According to PET-OMat-S (machine-learned potential), Ge4SSeTe2 (No. 25) has an E_f of -0.1 eV atom⁻¹.
According to vdW-DF-cx, MgZn5Se3Te3 (No. 156) ([11-20]–[0001] shear strain: +2.25%) has a strain energy of 0.567 meV/atom and a stress in shear of 0.311 GPa.
According to PBEsol, MnZnS2 (No. 8) has a net magnetization of 0.0 μ_B/atom.
According to GFN1-xTB (tight binding), TiSi3Ge4 (No. 215) (remark: without LO-TO splitting) has a highest-frequency Γ mode without LO–TO splitting of 304 cm^-1.
At the PBEsol level, Ca6CAs2Te (No. 123) shows an E_f of -0.3 eV atom⁻¹.
At the MACE-MPA-0 (machine-learned potential) level, ScNbH2 (No. 47) ([100] axis strained uniaxially by +2.4%) shows an atomic volume of 12 A^3/atom.
At the PBE level, K2MgCrF6 (No. 139) (under 2.5 GPa) shows an atomic volume of 14 A^3/atom.
At the PW91 level, Pb2Ag2CTe (No. 187) shows a density of electronic states g(E) within roughly 0.2 eV on either side of the Fermi level of 0.267 states/eV per atom.
According to PBE, Ga3AlO6 (No. 146) (-1% equibiaxial strain in (0001)) has a unit-cell edge length a of 4.950 Å, a unit cell dimension c of 13.59 Å, a ρ of 5.736 g/cm3, a mean nearest-neighbour distance of 1.916 Å, a shortest bond length from Al to its first coordination sphere of 1.888 Å and a d_max from Al to its first coordination shell of 1.980 Å.
At the GW (G0W0 from PBEsol) level, AlInGa2S6 (No. 146) ([11-20] axis strained uniaxially by +1.5%) shows a theoretical bandgap energy of 1.9 eV.
According to LDA, InGa2AlO6 (No. 146) has a frequency of the lowest Γ-point optical mode (negative values denote imaginary frequencies) of 156.9 cm^-1, a relative permittivity εr (electronic contribution, averaged over directions) of 4.149, a polarization-averaged long-wavelength refractive index of 2.037 and a birefringence Δn (ne − no) of -0.029.
In experiments on SnTe (Fm-3m), the band gap is 0.3 eV (0 K). At the HSE06 level, rock-salt SnTe (No. 225) shows a theoretical minimum direct band gap of 0.241 eV.
According to MACE-MPA-0 (machine-learned potential), Co2PtNi (No. 65) has a Hill shear modulus of 115.4 GPa, a Young's modulus (Voigt–Reuss–Hill average) of 295.0 GPa, a νH of 0.278, a longitudinal acoustic velocity (polycrystalline average) of 5.489 km s⁻¹, a polycrystalline transverse sound velocity of 3.044 km s⁻¹ and a θD^el of 436.3 K.
According to GFN1-xTB (tight binding), Si3Ge2Sn (P3m1) (+2.4% biaxial strain in the (0001) plane) (remark: without LO-TO splitting) has a highest-frequency Γ mode without LO–TO splitting of 369 cm^-1.
At the rVV10 level, Ge2SSe (No. 31) shows an atomic volume of 24 A^3/atom.
According to PBEsol, NbBSi2 (No. 160) (-1.5% equibiaxial strain in (0001)) has a relative change in the (0001) interplanar spacing of 1.025 %.
At the GLLB-SC level, Al4Te2SeS (P3m1) (-2% uniaxial strain along [1-100]) shows a harmonic mean of the directional hole effective masses of 0.339 m_0.
According to PBEsol, TaMoN2 (No. 123) (at the lattice parameters of TaNbN2) has a net magnetization of 0.0 μ_B/atom.
At the r2SCAN+rVV10 level, Ge2Sb2Se5 (No. 164) shows an average electron effective mass of 0.16 m_0.
According to SevenNet-0 (machine-learned potential), YSc4InN6 (No. 12) (+2.4% equibiaxial strain in (001)) has a strain energy of 15.54 meV/atom and a ⟨σ∥⟩ (tension positive) of 8.253 GPa.
At the PBE+D3(BJ) level, Ir2Cl3Br3 (No. 6) shows an avg. NN distance at the Ir site (6 neighbors) of 2.435 Å.
According to MACE-MPA-0 (machine-learned potential), a nanosheet of HfSSe (+3.2% uniaxial strain along the shortest lattice vector) has a frequency of the lowest Γ-point optical mode (negative values denote imaginary frequencies) of 106.1 cm^-1.
At the AM05 level, PdPt5GeSi5 (No. 6) shows a density of electronic states g(E) within roughly 0.4 eV on either side of the Fermi level of 0.205 states/eV per atom.
At the MACE-MPA-0 (machine-learned potential) level, V3Al2N (No. 213) (+3% equibiaxial strain in (001)) shows a strain energy of 25.23 meV/atom and a ⟨σ∥⟩ (tension positive) of 10.52 GPa.
According to PET-MAD-S 1.6 (machine-learned potential), GeSi2N4 (No. 11) (-0.8% equibiaxial strain in (001)) has an atomic volume of 11 A^3/atom.
According to PBE, Fe6GaSn (No. 187) (under 2.5 GPa) has a density of electronic states g(E) within roughly 0.2 eV on either side of the Fermi level of 0.572 states/eV per atom, a spin polarization near EF of -26.04 % and a highest spin moment of any atom of 2.227 μB.
Experimentally, Ge2As2Te5 (P-3m1) has a = 4.084, c = 17.01 Å (trigonal) and a density of 6.3 g/cm³ (trigonal, X-ray density). According to rVV10, Ge2As2Te5 (No. 164) has a unit-cell edge length a of 4.224 Å, a unit cell dimension c of 16.92 Å, a ρ of 5.927 g/cm3, a mean nearest-neighbour distance of 2.960 Å, a shortest bond length from Te to its first coordination sphere of 2.892 Å and a d_max from Te to its first coordination shell of 3.091 Å.
When Co3S4 (Fd-3m) is measured, the formation enthalpy is -0.53152 eV/atom (298 K). At the r2SCAN level, Co3S4 (No. 227) (remark: doubtful: it includes the strain energy of another functional's geometry) shows an E_f of -0.5 eV atom⁻¹.
According to SevenNet-0 (machine-learned potential), ErZrC2 (No. 166) has a frequency of the lowest Γ-point optical mode (negative values denote imaginary frequencies) of 141.6 cm^-1.
At the PET-OMat-S (machine-learned potential) level, cooperite (PtS) shows a Hill shear modulus of 33.89 GPa, a Young's modulus (Voigt–Reuss–Hill average) of 92.39 GPa, a C11 of 168.5 GPa, a C12 of 38.88 GPa, a C13 of 104.6 GPa and a C33 of 255.3 GPa.
At the PBE level, CdHgZnTe3 (P3m1) shows a unit-cell edge length a of 4.580 Å, a unit cell dimension c of 11.27 Å, a ρ of 6.173 g/cm3 and a mean nearest-neighbour distance of 2.776 Å.
According to r2SCAN+rVV10, MgSnS2 (P4/nmm) (at 2 GPa) has a theoretical bandgap energy of 0.7 eV.